Calculated properties

## Sr5Ge3O8 (space group I4mm)
r2SCAN results
volume: 15.0 Å³/atom

## La2Si2O7 (space group C2/m)
MACE-MPA-0 (machine-learned potential) results
energy of formation: -3.36 eV/atom